First-principles data

Calculations on CrMg6 (Fm-3m) with AM05 (remark: not the ground state; doubtful) yield a spin polarization around the Fermi energy of -40.96 %.
Calculations on Mn16SnGe (C2/m, no. 12) with PET-OMat-S (machine-learned potential) (remark: without LO-TO splitting) yield a highest-frequency Γ mode without LO–TO splitting of 306 cm^-1.
Calculations on CsRbBr2F4 (R-3m, no. 166) with DFT (PBEsol) yield a softest optical mode frequency at q = 0 (negative if unstable) of 43.41 cm^-1.
Calculations on ZrTi5Ga2O2 (Amm2, no. 38) with HSE06 hybrid DFT yield an electronic DOS in a window of about ±0.2 eV centered on the Fermi energy of 0.439 states/eV per atom.
With DFT (PBEsol), we obtain for Mn2MoN (R3m, no. 160) (+2% biaxial strain in (11-20), no Poisson relaxation) an average nearest-neighbor distance of 2.134 Å, a distance from nitrogen to the closest atom in its first coordination shell of 1.949 Å and a largest N–ligand distance in the first coordination shell of 2.004 Å.
With BEEF-vdW, we obtain for Cr2MoSe4Te2 (P3m1, no. 156) (P = 3 GPa) (remark: not the ground state; doubtful) an atomic volume of 21 Å3/atom.
With r2SCAN meta-GGA, we obtain for MgZnS2 (Pmc21) (-3.6% uniaxial strain along [010]) a theoretical direct band gap of 3.163 eV.
With AM05, we obtain for Ca2TiO4 (I4/mmm) (remark: doubtful) a conduction-band effective mass of 0.57 m0.